Computed values

Hf2CrIr (space group P4/mmm, No. 123); GGA-PBEsol; density of states N(E) averaged over approximately E_F ± 0.4 eV 0.815 states/eV per atom; spin polarisation of the electronic states near the Fermi level -31.39 %; Hill-averaged shear modulus G_H 67.95 GPa; VRH-averaged elastic modulus E 181.5 GPa; elastic tensor component C11 231.4 GPa; elastic tensor component C12 170.3 GPa